Computed values

amorphous InGaZnO₄ cooled from the melt at 3 K/ps, O atom (bonded to 4 In; to 4 In and 1 Zn without the defect; 3.54 Å from the defect) at interstitial H (charge -1; as a hydroxyl; nearest metals Ga at 2.3 Å, Ga at 2.5 Å, In at 2.7 Å, In at 2.9 Å and Ga at 2.9 Å) by HSE06 on r2SCAN geometries (remark: such values missed their lab check; a learned potential made the glass; it may ionize in a larger cell; metals trap two of the electrons, and in HSE06 such forms are almost never as stable as charge +1; includes a lasting rearrangement of the glass) -> quadrupole coupling C_Q of ¹⁷O -1.34 MHz